Calculations on ordered Sr0.5Ca0.5TiO3 (P4/mmm, tetragonal) with DFT (r2SCAN) yield an effective mass of electrons of 0.59 m₀. Calculations on Be3CoO4 (I-42m, tetragonal) with DFT (PBE) yield an effective mass of electrons of 1.15 m₀. Calculations on Na4H3F (Pm-3m, cubic) (-1% strain applied along the [110] axis) with rev-vdW-DF2 yield an effective mass of electrons of 0.42 m₀. With PBEsol+SOC, we obtain for Ga3P2As (Imm2, orthorhombic) an effective mass of electrons of 0.07 m₀. With revTPSS, we obtain for tetragonal rutile SnO2 ((001)-plane biaxial strain: -0.8%) an effective mass of electrons of 0.18 m₀. In experiments on unstrained SnO2 (P42/mnm), the electron mass is 0.3 m_e (density-of-states). Calculations on ZrSiC2 (P3m1, trigonal) with DFT (r2SCAN) (remark: doubtful) yield an effective mass of electrons of 0.58 m₀. With DFT (LDA), we obtain for InB3N4 (P-43m, cubic) an effective mass of electrons of 0.92 m₀. Calculations on Pb3HfTiO7 (I4mm) with DFT (PBEsol) yield an effective mass of electrons of 0.75 m₀. With DFT (PBEsol), we obtain for Ba3HfTi2O9 (Cm) an effective mass of electrons of 0.65 m₀. With vdW-DF, we obtain for ZrSnS3Se (P3m1, trigonal) (+0.75% strain applied along the [1-100] axis) (remark: doubtful) an effective mass of electrons of 0.46 m₀. With DFT (PBEsol), we obtain for MnZn3SeTe3 (Amm2, orthorhombic) (remark: doubtful) an effective mass of electrons of 0.92 m₀. Calculations on ScTaO4 (P21/c) with optB88-vdW yield an effective mass of electrons of 1.44 m₀.